Computed values

* α-cristobalite SiO2(101) with 4.9 single silanols per nm², reaction O-H* + FeCp2 → O-Fe(C5H5)* + CpH (first ligand exchange), 1.63 nm² cell: r²SCAN+rVV10 Fe-O bond length of the newly formed bond in the product 1.84 Å